HSE06 ΔSCF on r²SCAN geometries predicts that Se on Si's site next to interstitial N in diamond cubic Si (space group Fd-3m) (charge +1, atom: N with 3 Si at 1.71 to 1.76 Å, part of the defect) (remark: such values missed their lab check; one k-point can split like atoms by about 0.3 eV) has a N 1s core-level binding energy shift relative to substitutional N on the Si site in charge state -1 of -0.22 eV.